AlCl on Al-terminated Ni2Al3(10-11) by detailed balance with unit sticking on optB88-vdW//rev-vdW-DF2 (remark: the same calculation in rev-vdW-DF2 missed its lab check on binding energies) -> log10 of the thermal desorption rate constant k_des in s⁻¹ at 200 °C -6.8, log10 of the thermal desorption rate constant k_des in s⁻¹ at 300 °C -2.9, log10 of the thermal desorption rate constant k_des in s⁻¹ at 400 °C -0.2
cubic carbon (C) (space group Fd-3m), O replacing C at the 90° Lomer dislocation, Burgers vector 1/2⟨110⟩, line along ⟨110⟩, glide plane (001), core structure: 5/7 ring, one defect per 10.1 Å of line by DFT-r2SCAN (remark: the crystal between the cell's cores is strongly sheared) -> d_min(O–X) in bulk, X = any neighboring atom, charge state 0 1.42 angstrom, Lowdin charge of O, bulk defect in charge state 0 -0.28 e, relaxation volume in the bulk, charge state 0 4.3 Å^3